Computed values

At the GGA-PBEsol level, LaRh2Ga2 in P4/nmm shows a formation energy of -0.80 eV per atom.
According to r²SCAN, InGaB2N4 in P1 has a hole mass (harmonic mean over directions) of 0.518 m_e.